{"formula": "MgZnSeTe", "sg": "R3m", "case": "Br substituting for Se, 1 in 16", "xc": "r2SCAN+D3(BJ)-ATM", "remark": "doubtful", "ΔE_sub [eV]": 1.61}
{"formula": "L12 TiPt3", "case": "Pb_Ti, site fraction 1/8", "xc": "DFT-r2SCAN", "ΔE_sub [eV]": 3.16}
{"formula": "Cu3AsS2Se2", "sg": "Fmm2", "case": "Sb substituting for As, 1 in 4", "xc": "r2SCAN+rVV10+SOC", "remark": "doubtful: it includes the strain energy of another functional's geometry", "ΔE_sub [eV]": -0.18}
{"formula": "MgGa2SnAs4", "sg": "I-42m, tetragonal", "case": "Al_Ga, site fraction 1/8", "xc": "DFT-r2SCAN", "ΔE_sub [eV]": -0.38}
{"formula": "Sc5Ge2Te2", "sg": "Cmce, orthorhombic", "case": "As_Ge, site fraction 1/8", "xc": "DFT-r2SCAN", "ΔE_sub [eV]": -0.73}
{"formula": "orthorhombic cadmium diphosphide", "case": "Fe_Cd, site fraction 1/8", "xc": "DFT-HSE06", "ΔE_sub [eV]": 0.26}
{"formula": "B5P2As2Sb", "sg": "R3m, rhombohedral", "case": "Bi_As (site 2 of 2), site fraction 1/6", "xc": "AM05", "remark": "doubtful: it includes the strain energy of another functional's geometry", "ΔE_sub [eV]": 2.31}
{"formula": "KHS (potassium hydrogen sulfide)", "sg": "R3m, rhombohedral", "case": "Sr_K, site fraction 1/12", "xc": "DFT-HSE06", "remark": "doubtful: it includes the strain energy of another functional's geometry", "ΔE_sub [eV]": 0.84}
{"formula": "Y8AuGe5", "sg": "I-4, tetragonal", "case": "Ga_Ge (site 1 of 2), site fraction 1/10", "xc": "OFR2", "remark": "doubtful: it includes the strain energy of another functional's geometry", "ΔE_sub [eV]": 1.13}
{"formula": "anorpiment (As2S3)", "sg": "P-1", "case": "Sb substituting for As (site 1 of 4), 1 in 16", "xc": "r2SCAN+D3(BJ)-ATM+SOC", "remark": "doubtful: the cell isn't fully relaxed", "ΔE_sub [eV]": -0.26}
{"formula": "Ni2PO5", "sg": "Fddd, orthorhombic", "case": "C_P, site fraction 1/4", "xc": "DFT-PBEsol", "ΔE_sub [eV]": 5.12}
{"formula": "Fe4AlSi3", "sg": "P4/mmm", "case": "In substituting for Al, 1 in 4", "xc": "DFT (LDA)", "remark": "doubtful: it includes the strain energy of another functional's geometry", "ΔE_sub [eV]": 3.18}
{"formula": "chalcopyrite copper gallium sulfide", "case": "Ta_Ga, site fraction 1/8", "xc": "SOGGA", "ΔE_sub [eV]": 1.74}
{"formula": "Hf2ZrCo3", "sg": "P4/mmm, tetragonal", "case": "Cu_Co (14-fold site), site fraction 1/12", "xc": "DFT-PBEsol", "ΔE_sub [eV]": 0.43}
{"formula": "Ti4Nb4Rh", "sg": "I4/mmm", "case": "Ta substituting for Nb, 1 in 12", "xc": "DFT-PBEsol", "ΔE_sub [eV]": 0.09}
{"formula": "Sr3Au2", "sg": "R-3", "case": "In substituting for Au, 1 in 12", "xc": "PET-MAD-S 1.6 (machine-learned potential)", "ΔE_sub [eV]": 0.77}
{"formula": "Fe5Ge3", "sg": "P63/mcm", "case": "In substituting for Ge, 1 in 12", "xc": "DFT-HSE06", "remark": "doubtful: the cells may be in different spin or electronic states, so their differences needn't come from the stated change", "ΔE_sub [eV]": -2.17}
{"formula": "TiSiC2", "sg": "R3m, rhombohedral", "case": "vanadium dopant on a titanium site (site 2 of 2), site fraction 1/8", "xc": "revTPSS", "remark": "doubtful: it includes the strain energy of another functional's geometry", "ΔE_sub [eV]": 0.69}
{"formula": "MgYGe", "sg": "I4/mmm, tetragonal", "case": "Sn_Ge, site fraction 1/10", "xc": "DFT-PBEsol", "ΔE_sub [eV]": 0.33}
{"formula": "layered lithium trititanate", "case": "Ta_Ti (site 3 of 3), site fraction 1/12", "xc": "DFT-r2SCAN", "ΔE_sub [eV]": 1.49}
{"formula": "PtNi5Sn2", "sg": "I4/mmm, tetragonal", "case": "In_Sn, site fraction 1/8", "xc": "DFT-r2SCAN", "ΔE_sub [eV]": 0.26}
{"formula": "BaRh2Sb", "sg": "R-3m, rhombohedral", "case": "Pb_Sb, site fraction 1/8", "xc": "DFT-PBEsol", "ΔE_sub [eV]": 1.25}
{"formula": "NaLaHf2O6", "sg": "Imm2, orthorhombic", "case": "Nb_Hf, site fraction 1/8", "xc": "DFT-HSE06", "remark": "doubtful: it includes the strain energy of another functional's geometry", "ΔE_sub [eV]": 3.24}
{"formula": "Mg2SiO4", "sg": "Fd-3m", "case": "Zr substituting for Mg, 1 in 8", "xc": "PET-OMat-S+D3(BJ) (machine-learned potential)", "ΔE_sub [eV]": 2.91}